Computed values

Task: estimate the transition-state theory on rev-vdW-DF2//r2SCAN+rVV10 (no better than guessing on published processes) result for the initial uptake of tricarbonyl(trimethylenemethane)ruthenium after the inhibitor acetylacetone (enol) (100 Pa; a full layer wherever it stays) on bare TiN(100) versus amorphous Si3N4 with 4.3 NH2 and 4.3 NH per nm² (precursor at 10 Pa) (remark: this method missed its lab check on sticking probabilities; first steps on ideal surfaces, not a film's selectivity; one patch of a glass that a learned potential made; the limits are for a further step that takes 1 s or no time; the slab has a lower form; this approach missed its lab check on selectivity; uptake on TiN(100) may be too low).
Answer: lower bound of log10 of the TiN(100)-to-Si3N4 uptake-rate ratio at 150 °C -34.6, lower bound of log10 of the TiN(100)-to-Si3N4 uptake-rate ratio at 250 °C -28.3, lower bound of log10 of the TiN(100)-to-Si3N4 uptake-rate ratio at 350 °C -24.1, log10(r_TiN(100)/r_Si3N4) upper bound (150 °C) -29.4, log10(r_TiN(100)/r_Si3N4) upper bound (250 °C) -22.8 and log10(r_TiN(100)/r_Si3N4) upper bound (350 °C) -19.5

Q: What does GGA-PBEsol give for monoclinic (P21/c) ZrO2 with In on 12.5% of the cation sites and Ta on 12.5% of the cation sites (stress-free, one quasi-random Zr24In4Ta4O64 cell)?
A: The ⟨ε^S⟩, static relative permittivity is 21.2, the lowest principal static dielectric constant at constant strain is 17.1, the second-largest principal static permittivity at constant strain is 22.4 and the greatest principal value of the static relative permittivity tensor at zero strain change is 24.0.

Q: What does rev-vdW-DF2 give for cyclo[CH(SiH2)CHCHCHCH] adsorbed on Si-terminated TiSi(210) (axes b < c < a)?
A: The Bader charge on the adsorbate (net) is -0.55 e, the adsorption-induced work function change at a coverage of one adsorbate per 0.97 nm² is -0.70 eV and the maximum harmonic vibrational wavenumber of the adsorbate is 3129 1/cm.

Task: estimate the ωB97M-V//ωB97X-D3(BJ) result for gaseous RuCpEt(CO)2 (name: dicarbonyl(cyclopentadienyl)(ethyl)ruthenium).
Answer: C 2p AO contribution to the excess-electron MO (optimized anion) 45 %, Ru 4d AO contribution to the excess-electron MO (optimized anion) 26 %, O 2p AO contribution to the excess-electron MO (optimized anion) 15 %, C 2s AO contribution to the excess-electron MO (optimized anion) 9 %, proportion of the additional electron's orbital in the relaxed negative ion not described by the free atoms' occupied shells 5 % and RMS radius of the excess-electron orbital in the relaxed anion 2.1 Å